Computed values

- RbNaAl2Bi2Sb6 [Pmn21], temperature: 600, bands: hse06, carriers: electrons, doping: 19: strained cells' stresses (r2SCAN+rVV10) AMSET input longitudinal modulus 47 GPa
- CuAgP4 [P21], temperature: 600, carriers: holes, doping: 19: r2SCAN AMSET input longitudinal modulus 137 GPa
- chalcopyrite InCuTe2, temperature: 300, bands: hse06, carriers: holes, doping: 19: strained cells' stresses (r2SCAN+rVV10) AMSET input longitudinal modulus 81 GPa
- In2TlKTeSe3 [No. 4], temperature: 600, bands: hse06, carriers: electrons, doping: 19: strained cells' stresses (r2SCAN+rVV10) AMSET input longitudinal modulus 49 GPa